Computed values

r²SCAN predicts that Co3Zn5 (space group Cmmm) has an occupation n_3d per Co atom of 8.0, a band center ε_3d − E_F of occupied Co states of -2.42 eV, an occupation n_3d per Zn atom of 10 and a band center ε_3d − E_F of occupied Zn states of -7.82 eV. r²SCAN+U gives F6KNiRh (space group Imma) a net magnetic moment μ of 0.0 Bohr magnetons per atom. r²SCAN predicts that Y2Pt3AuAl4 (space group P-4m2) has an average Y Bader charge of 1.81 e, an average Pt Bader charge of -3.08 e, an average Au Bader charge of -1.75 e and an average Al Bader charge of 1.84 e. r²SCAN+rVV10 gives C14H20O6 (space group P-1) a hole effective mass at 7 degrees from the crystallographic a direction of 1.7 mₑ, a hole eff. mass (9° from [111]) of 11 mₑ and a hole eff. mass (12° from [01−1]) of 25 mₑ. r²SCAN+rVV10 predicts that Mo3Se2Te6W (space group P-6m2) has a V/N of 24 A^3/atom. r²SCAN predicts that Sc2ZrCo4Ge4 (space group Immm) has a Fermi-level density of states of 0.53 per eV per atom. r²SCAN+rVV10 gives Br5KLiSc (space group C2/c) a conduction-band effective mass of 3.00 mₑ. r²SCAN predicts that AlCoGeRu (space group F-43m) has a V/N of 12 A^3/atom. r²SCAN gives Cu6Ga4La (space group P-6m2) an average La Bader charge of 1.48 e, an average Cu Bader charge of -0.21 e and an average Ga Bader charge of -0.06 e. r²SCAN+U predicts that Bi2MnO6Ti (space group Pm) has a conduction-band effective mass of 0.45 mₑ. r²SCAN+rVV10 predicts that Br2Cl2Cs2Sr (space group I4/mmm) has a mean Bader basin volume V_Bader of Cs of 41.3 Å³, a mean Bader basin volume V_Bader of Sr of 17.8 Å³, a mean Bader basin volume V_Bader of Br of 48.9 Å³ and a mean Bader basin volume V_Bader of Cl of 34.8 Å³. r²SCAN predicts that LaRhSn (space group Pnma) has a shortest La–Rh distance of 2.72 angstrom and a shortest Rh–Sn distance of 2.75 angstrom. r²SCAN gives Ag3Zr4 (space group I4/mmm) a lightness in the CIE L*a*b* color space of 80, a CIELAB a* of 0.00, a CIELAB b* of -3 and a CIELAB chroma C* of 3. r²SCAN shifted to the HSE06 gap gives LiPTeO5 (space group P-1) a RI (long-wavelength limit) of 1.84, an electronic part of the relative permittivity (ε_el) of 3.38, a RI at 589 nm of 1.87, a Δn(λ → ∞) of 0.147, a double refraction for 589 nm light of 0.164 and a constringence of 35. r²SCAN+rVV10 gives HgMg3Te4 (space group P-43m) a conduction-band density-of-states effective mass of 0.20 mₑ, an effective conduction band density of states (300 K) of 2.3e+18 per cm³, an energy separation to the next conduction band of 1.45 eV, a hole eff. mass of 0.83 mₑ, a density of states effective mass of holes of 2.9 mₑ and an effective density of states in the valence band at 300 K of 1.2e+20 per cm³. r²SCAN gives PV2 (space group Pnma) a hyperbolic window width of 0.00 eV and a ⟨ε_2^inter⟩ (800–2500 nm) of 49. r²SCAN+rVV10 predicts that C4H10CdN6OS2 (space group P2/c) has a theoretical E_g^dir of 4.17 eV. r²SCAN gives B4LaNb (space group P6/mmm) a La 5d partial density of states at the Fermi level per eV per La atom of 0.30, a La 4f partial density of states at the Fermi level per eV per La atom of 0.091, a Nb 4d partial density of states at the Fermi level per eV per Nb atom of 0.32 and a B 2p partial density of states at the Fermi level per eV per B atom of 0.048. HSE predicts that F15Ga3In14O8Pt2 (space group R-3) has a theoretical bandgap of 3.1 eV. r²SCAN+rVV10 predicts that CdTe2Zn (space group R3m) has an occupation n_5p per Te atom of 5.1 and an occupied Te 5p band centre relative to the VBM of -2.29 eV. r²SCAN+U predicts that LiMo2O4 (space group C2/c) has a shortest Mo–O distance of 2.02 angstrom and a shortest Li–O distance of 2.04 angstrom. r²SCAN predicts that AlHfSi (space group Cmcm) has a reflectance at a wavelength of 450 nm of 54 %, a reflectance at a wavelength of 550 nm of 54 %, a reflectance at a wavelength of 633 nm of 53 % and a reflectance at a wavelength of 650 nm of 52 %. r²SCAN+U+rVV10 gives BrCuIO2Sr2 (space group I4mm) a theoretical E_g^dir of 1.25 eV and a theoretical energy gap including spin-orbit interaction of 1.00 eV. HSE gives Br8KPb2Pu (space group P2/m) a theoretical bandgap of 3.3 eV.